A neutral Si vacancy in Si (elemental silicon) (I41/amd) (+1% biaxial (001) strain, 32-atom supercell, elemental reference states) was studied in MACE-MPA-0 (machine-learned potential), where its E_form equals 2.63 eV. When Si (Fd-3m) is measured, the vacancy formation energy is 3.6 eV (EPR). Within r2SCAN, a neutral C antisite on the N site in CrMoCN (P-6m2) (32-atom supercell, referenced to the pure elements) is found to have an E_form of 0.91 eV. Within PBEsol, a neutral O interstitial in HfTaNbC3 (I4mm) (30-atom cell, from the pure elements) is found to have an E_form of 1.46 eV. A neutral As antisite on the Se site (site 3 of 3) in Ni4As3Se5 (R3) (24-atom supercell, referenced to the pure elements) was studied in WC (remark: doubtful: it includes the strain energy of another functional's geometry), where its E_form equals -0.22 eV. Within PBE, a neutral H interstitial in ZrTi2N3 (P-3m1) (24-atom cell, from the pure elements) is found to have an E_form of 1.80 eV. Within PET-OMat-S+D3(BJ) (machine-learned potential), a neutral Se antisite on the Bi site (site 2 of 2) in Bi2Sb2SeTe5 (Cm) (30-atom supercell, referenced to the pure elements) is found to have an E_form of 1.35 eV. Neutral H at an interstitial site in AlB2-type manganese diboride (P6/mmm) (24-atom supercell, Mn-rich conditions) was studied in LAK (remark: doubtful: it includes the strain energy of another functional's geometry), where its E_form equals 2.48 eV. Neutral Cu at an interstitial site in ordered In0.5Al0.5N (P3m1) (36-atom supercell, referenced to the pure elements) was studied in PBEsol, where its E_form equals 3.64 eV. The neutral Zr vacancy (next to 6 N) in HfZr4CN4 (C2/m) (30-atom supercell, referenced to the pure elements) was studied in LDA, where its E_form equals 3.91 eV. Within r2SCAN, a neutral K self-interstitial in ordered KBr0.75Cl0.25 (Im-3m) (32-atom supercell, referenced to the pure elements) (remark: doubtful: it includes the strain energy of another functional's geometry) is found to have an E_form of 3.47 eV. Neutral H at an interstitial site in Tl3ClBr2 (P-6m2) (biaxial ε∥ = -2.4%, (0001) plane in the ordered lattice's basis, cell size 24 atoms, μi at pure-element values) was studied in PBEsol (remark: doubtful: it includes the strain energy of another functional's geometry), where its E_form equals 1.71 eV. The neutral Si vacancy (site 1 of 2) in NbTi3Si4 (niobium titanium silicide) (Pmmm) (biaxial ε∥ = +1%, (001) plane in the ordered lattice's basis, cell size 32 atoms, μi at pure-element values) was studied in PBEsol, where its E_form equals 2.23 eV. A neutral Sb antisite on the Pt site in half-Heusler MgPtSb (F-43m) (24-atom supercell, referenced to the pure elements) was studied in PET-MAD-S 1.6 (machine-learned potential), where its E_form equals 2.84 eV. The neutral Hf vacancy in HfSnO4 (hafnium tin oxide) (P21/m) (24-atom supercell, referenced to the pure elements) was studied in MACE-MPA-0 (machine-learned potential), where its E_form equals 16.36 eV. Within PBEsol+D3(BJ), the neutral N vacancy (next to 1 Al) in ordered In0.875Al0.125N (P-42m) (32-atom supercell, referenced to the pure elements) (remark: doubtful: it includes the strain energy of another functional's geometry) is found to have an E_form of 2.41 eV. A neutral Co antisite on the Si site (next to 4 Co) in NiCo3Si8 (nickel cobalt silicide) (Cmmm) (24-atom supercell, referenced to the pure elements) was studied in MACE-MPA-0 (machine-learned potential), where its E_form equals 0.96 eV.